Calculated properties

With PBEsol, we obtain for TiBi2PbO6 (R3, No. 146) (+2% equibiaxial strain in (0001), other strain components zero) (remark: without LO-TO splitting) an ω_max(Γ) of 586 cm⁻¹. With PET-OMat-S (machine-learned potential), we obtain for Sr2SiCO6 (R32, No. 155) (+1% (0001) biaxial strain) (remark: without LO-TO splitting) an ω_max(Γ) of 1342 cm⁻¹. Calculations on Co5Fe3B4 (Amm2, No. 38) with PET-OMat-S (machine-learned potential) (remark: without LO-TO splitting) yield an ω_max(Γ) of 539 cm⁻¹. Calculations on In4SbAs2P (P-42m, No. 111) with PET-OMAD-S+D3(BJ) (machine-learned potential) (remark: without LO-TO splitting) yield an ω_max(Γ) of 301 cm⁻¹. Calculations on Pd2Ba (Fd-3m, No. 227) (lattice fixed to that of CaPd2) with PET-OMat-S (machine-learned potential) (remark: without LO-TO splitting) yield an ω_max(Γ) of 244 cm⁻¹. With PBEsol, we obtain for stannite CdCu2SiTe4 (I-42m, No. 121) (at p = 4 GPa) (remark: without LO-TO splitting) an ω_max(Γ) of 381 cm⁻¹. With EAM (force field), we obtain for NiCu5Ti4 (P4/mmm, No. 123) (remark: without LO-TO splitting) an ω_max(Γ) of 259 cm⁻¹. With GFN1-xTB (tight binding), we obtain for Ga6P4SbAs (Cm, No. 8) (lattice fixed to that of In6P4SbAs) (remark: without LO-TO splitting) an ω_max(Γ) of 248 cm⁻¹. With PET-OMat-S (machine-learned potential), we obtain for BiNa3O4 (Cmmm, No. 65) (-0.8% (001) biaxial strain) (remark: without LO-TO splitting) an ω_max(Γ) of 534 cm⁻¹. With PBEsol, we obtain for AlNiTiCo (Pmmm, No. 47) (remark: without LO-TO splitting) an ω_max(Γ) of 359 cm⁻¹. Calculations on SrZrO2Se (P4/mmm) with PBEsol (remark: without LO-TO splitting) yield an ω_max(Γ) of 402 cm⁻¹. Calculations on Al2SeS (P-6m2) (-2.25% biaxial strain in the (0001) plane) with PET-OMAD-S+D3(BJ) (machine-learned potential) (remark: without LO-TO splitting) yield an ω_max(Γ) of 501 cm⁻¹. With PET-OMat-S (machine-learned potential), we obtain for GeScSbS4 (I-4m2, No. 119) (remark: without LO-TO splitting) an ω_max(Γ) of 241 cm⁻¹. With PBEsol, we obtain for rock salt lanthanum phosphide (-1.2% (001) biaxial strain) (remark: without LO-TO splitting) an ω_max(Γ) of 189 cm⁻¹. With MACE-MPA-0 (machine-learned potential), we obtain for AlNa3CSe (Ima2, No. 46) (remark: without LO-TO splitting) an ω_max(Γ) of 623 cm⁻¹. With PBE, we obtain for IrCoSi4 (P4/mmm) (remark: without LO-TO splitting) an ω_max(Γ) of 392 cm⁻¹.